First-principles data

compound & space group & functional & volume [Å³ per atom] \\
\hline
Ag6(AsF6)F6 & R-3 & r2SCAN & 15.5 \\